DFT results

We ran DFT-r2SCAN on a (100)-oriented surface of BaAg$_{2}$GaSn (space group #129) (9.5 Å film) and found that its calculated band gap is 0.00 eV.